Simulation summary

r²SCAN+rVV10 predicts that the (100) surface of WPtCu (P4/nmm) (5.5 Å film) has a DOS within ~0.2 eV of E$_F$ of 0.594 states/eV per atom. DFT (r2SCAN) gives the (11$\bar{2}$0) surface plane of Ta$_2$NbWC$_2$ (#156) (7.7 Å thick layer) a DOS within ~0.2 eV of E$_F$ of 0.631 states/eV per atom. r²SCAN+SOC gives TaGeSb (#129) a DOS within ~0.2 eV of E$_F$ of 0.277 states/eV per atom. DFT (LDA) gives V2Ni3 (Cmcm) a DOS within ~0.2 eV of E$_F$ of 1.457 states/eV per atom and a largest on-site spin moment of 0.001 μB. hybrid DFT (HSE06) gives the (010) surface plane of TiAg$_2$Cu$_3$Al$_4$ (#8) (6.2 Å thick layer) a DOS within ~0.2 eV of E$_F$ of 0.252 states/eV per atom. WC predicts that the (100) surface plane of LaNiBN (#129) (3.7 Å thick layer) (remark: doubtful) has a DOS within ~0.2 eV of E$_F$ of 0.549 states/eV per atom. DFT-PBEsol gives the (110) surface of HfZrGa2 (I41md) (6.8 Å film) a DOS within ~0.2 eV of E$_F$ of 0.880 states/eV per atom. DFT (r2SCAN) gives Sc3NiAl5 (P-62m) a DOS within ~0.2 eV of E$_F$ of 0.324 states/eV per atom. v2-sregTM predicts that the (10$\bar{1}$0) surface plane of YbCuBi (#186) (7.9 Å thick layer) has a DOS within ~0.2 eV of E$_F$ of 0.129 states/eV per atom. r²SCAN-L predicts that CuGeAsS (#160) has a DOS within ~0.2 eV of E$_F$ of 0.061 states/eV per atom. DFT (r2SCAN) gives the (001) surface plane of TiPd$_8$ (#139) (5.8 Å thick layer) a DOS within ~0.2 eV of E$_F$ of 0.807 states/eV per atom. hybrid DFT (HSE06) predicts that a (100) film of MgHf2Ni2 (about 7 Å thick (on the ordered crystal's own axes), with Ti for the outermost Hf) has a DOS within ~0.2 eV of E$_F$ of 0.441 states/eV per atom, an electron spin polarization in an energy window around E$_F$ of 35.50 % and a largest on-site spin moment of 0.795 μB. OFR2 predicts that the (100) surface plane of chromium monoboride (#63) (8.7 Å thick layer) has a DOS within ~0.2 eV of E$_F$ of 0.780 states/eV per atom. r²SCAN+rVV10 predicts that the (110) surface plane of Ti$_2$WRh (#123) (6.6 Å thick layer) has a DOS within ~0.2 eV of E$_F$ of 1.178 states/eV per atom. HSE12s+SOC predicts that the (11-20) surface of LaPtPdIn (R3m) (6.9 Å film) has a DOS within ~0.2 eV of E$_F$ of 0.552 states/eV per atom. HISS predicts that the (110) surface plane of TiRh$_4$Al$_5$ (#123) (6.3 Å thick layer) has a DOS within ~0.2 eV of E$_F$ of 0.449 states/eV per atom.